Computed values

We ran LAK on r²SCAN geometries on an O atom (bonded to 1 In, 1 Ga and 1 Zn; 2.80 Å from the defect) at an O vacancy holding one H (charge -1; as H on metal; the missing O was bonded to 2 Ga and 2 Zn; nearest metals Ga at 1.8 Å, Zn at 2.5 Å, Ga at 2.9 Å, In at 3.3 Å and Zn at 3.5 Å) in a-InGaZnO4 at a low density of 5.24 g/cm³ (remark: such values missed their lab check; a learned potential made the glass; it may ionize in a larger cell; metals trap two of the electrons, and in HSE06 such forms are almost never as stable as charge +1; includes a lasting rearrangement of the glass) and found that its ¹⁷O quadrupole coupling C_Q (eQV_zz/h) is -4.88 MHz.
We ran RPA@PBEsol//r²SCAN+rVV10 on CF2 adsorbed on fluorinated monoclinic HfO2(-111), with 18.3 F per nm² (coverage 0.76 per nm², intact) (remark: not checked against measurements; the surface is metastable, as it has a lower form) and found that its adsorption energy, defined as E(adsorbate/surface) − E(surface) − E(free adsorbate) is -0.70 eV.